According to rMS-RPBEl, rhombohedral NaN3(10-10) (7.4 Å thin film) has an IP of 3.82 eV.

At the r2SCAN+SOC level, a neutral missing W atom (v_W) (site 3 of 3) in Nb2W3MoC6 [Pmm2] (48-atom simulation cell) shows a DOS within ~0.4 eV of EF of 0.412 states/eV per atom.

According to HSE06, the (11-20) surface of La3P2S [P-3m1] (8.4 Å film) has a DOS within ~0.2 eV of EF of 0.367 states/eV per atom.

At the revTPSS level, Ca2PtPdSn4 [Amm2] shows a DOS within ~0.4 eV of EF of 0.347 states/eV per atom.

According to HISS, a Zn substitutional on Mg (Zn_Mg) in MgLaNi2P2 [P-3m1] (substituted fraction x = 1/4) has a DOS within ~0.4 eV of EF of 0.306 states/eV per atom.

At the HSE06+D3(BJ) level, a S substitutional on Se (S_Se) (site 3 of 4) in AsSe2 [C2/m] (substituted fraction x = 1/24) (remark: doubtful: it includes the strain energy of another functional's geometry) shows a substitution energy E_sub of -0.05 eV.

At the r2SCAN-L level, BaSr3Sn2O8 [Amm2] (remark: doubtful: it includes the strain energy of another functional's geometry) shows an enthalpy of formation of -2.55 eV/atom.

According to LDA, UNi2Sn(110) [Fm-3m] (9.0 Å thin film) (remark: doubtful: it includes the strain energy of another functional's geometry) has a surface formation energy of 1.71 J/m^2.

According to HISS, a neutral missing Ag atom (v_Ag) (next to 8 Ag, 4 Mg and 2 Y) in MgY2Ag5 [I4/mmm] (32-atom simulation cell) has a DOS within ~0.4 eV of EF of 0.427 states/eV per atom.

According to r2SCAN+rVV10, ZrWO4(110) [I41/amd] (3.5 Å thin film) has a vacuum work function of 3.39 eV.

At the HSE06 level, Zr3FeN(110) [Cmcm] (9.3 Å thin film) shows a DOS within ~0.2 eV of EF of 0.574 states/eV per atom.

According to HISS, a W substitutional on Cr (W_Cr) in V4CrMn3 [P4/mmm] (substituted fraction x = 1/4) (remark: doubtful: the average over energy may be far from the value at the Fermi level itself, and can even change the other way) has a DOS within ~0.4 eV of EF of 0.325 states/eV per atom.

According to PBEsol, a Cd substitutional on Mn (Cd_Mn) (next to 4 Co and 4 Mn) in XA-type Mn2CoGa (substituted fraction x = 1/16) (remark: doubtful) has a DOS within ~0.4 eV of EF of 0.630 states/eV per atom, a spin polarization near the Fermi level of 43.60 %, a cell spin magnetic moment of 11.11 μ_B and a highest spin moment of any atom of 2.671 μ_B.

According to GAM, a Pt substitutional on Ir (Pt_Ir) in Mn4IrCoSi2 [P-4m2] (substituted fraction x = 1/4) (remark: doubtful) has a DOS within ~0.4 eV of EF of 0.855 states/eV per atom, a spin polarization near the Fermi level of -4.48 %, a cell spin magnetic moment of 33.97 μ_B and a highest spin moment of any atom of 3.155 μ_B.

According to PET-OMat-S (machine-learned potential), MgZr3Sc3Sn [Pm] has a vt (polycrystal) of 2.821 km/s and a Debye temperature from elastic constants of 329.8 K.

At the r2SCAN level, an I substitutional on Se (I_Se) in W3Se2Te4 [P-6m2] (substituted fraction x = 1/8) (remark: doubtful: it includes the strain energy of another functional's geometry) shows a substitution energy E_sub of 1.79 eV.

At the SCAN+rVV10 level, a neutral missing Al atom (v_Al) (site 4 of 6) in RuCoCu2Al6 [P3m1] (vs. pure elements, 40 atoms/cell) (remark: doubtful: it includes the strain energy of another functional's geometry) shows a formation enthalpy of 3.40 eV.

According to PBEsol, SrPtAl2(11-20) [R-3m] (10.8 Å thin film) has a surface formation energy of 1.23 J/m^2.

At the r2SCAN level, BeGeN2(100) [Pna21] (12.9 Å thin film) (remark: doubtful: the cell isn't fully relaxed) shows an electron affinity (EA) of 3.96 eV.

At the AM05 level, the (101) surface of RhNi2Zn3 [P4/mmm] (11.0 Å film) shows a DOS within ~0.2 eV of EF of 0.519 states/eV per atom.

At the r2SCAN level, SrRh2As2 [P21/c] shows a DOS within ~0.4 eV of EF of 0.392 states/eV per atom.

According to r2SCAN, Zn2SnGeAs4 [I-4] has a volume per atom of 23.8 A^3/atom.

At the HSE06 level, the (11-20) surface of SrNiSi2 [R3m] (7.8 Å film) shows a DOS within ~0.2 eV of EF of 0.374 states/eV per atom.

At the r2SCAN level, a neutral missing Au atom (v_Au) (site 3 of 5) in MgAu14Al [P4/mmm] (vs. pure elements, 32 atoms/cell) shows a formation enthalpy of 0.46 eV.

At the HSE06 level, Mg3Zn4CdS2Se2Te4 [P1] shows an average distance d_avg from Mg to the 4 nearest atoms of 2.638 Å.

According to r2SCAN+D4, Mg7In2(11-20) [P-31m] (11.0 Å thin film) (remark: doubtful: it includes the strain energy of another functional's geometry) has a surface formation energy of 0.70 J/m^2.

At the r2SCAN level, a sheet of BiRhBr6 shows an electron affinity (EA) of 4.83 eV.

At the SevenNet-0 (machine-learned potential) level, HfFeGe [I4/mmm] shows a volume per atom of 15.6 A^3/atom.

According to vdW-DF3-opt2, BaPdBiSb [Cmcm] (remark: doubtful: it includes the strain energy of another functional's geometry) has an enthalpy of formation of -0.75 eV/atom.

At the PBEsol level, Ta2NbW9 [Immm] shows an enthalpy of formation of -0.08 eV/atom.

At the r2SCAN level, a neutral missing Pd atom (v_Pd) (4-fold site) in Pd5CuSe8 [I-4m2] (28-atom simulation cell) shows an average outward breathing displacement of the defect's nearest neighbours of 0.001 Å and a max. displacement of host atoms of 0.024 Å.

According to r2SCAN, a neutral Y interstitial (Y_i) in Y5Ge3 [P63/mcm] (32-atom simulation cell) has a max. displacement of host atoms of 0.981 Å.